Computed values

| Compound | Symmetry | Method | Result |
|---|---|---|---|
| rhombohedral AlBiO3 | - | r2SCAN meta-GGA | Fröhlich αe 1.55; large electron polaron binding energy 97.3 meV; ⟨ħω_LO⟩ 62 meV; high-frequency dielectric constant ε∞ used in the polaron model 5.43; static dielectric constant used in the polaron calculation 47.6 |
| CaTe4Y2 | P2/m | r2SCAN+rVV10 | Fröhlich αe 1.07; large electron polaron binding energy 26.3 meV; hole Fröhlich coupling constant α 1.08; binding energy of the large hole polaron 26.4 meV; ⟨ħω_LO⟩ 24 meV; static dielectric constant used in the polaron calculation 14.5 |
| NaGeClF2 | P21/m | r2SCAN+rVV10 | Fröhlich αe 5.13; large electron polaron binding energy 190.0 meV; hole Fröhlich coupling constant α 5.33; binding energy of the large hole polaron 195.4 meV; ⟨ħω_LO⟩ 34 meV; static dielectric constant used in the polaron calculation 8.7 |
| C2K2Pd | P-3m1 | r2SCAN meta-GGA | Fröhlich αe 2.04; large electron polaron binding energy 35.5 meV; hole Fröhlich coupling constant α 4.30; binding energy of the large hole polaron 86.5 meV; ⟨ħω_LO⟩ 16 meV; high-frequency dielectric constant ε∞ used in the polaron model 4.94 |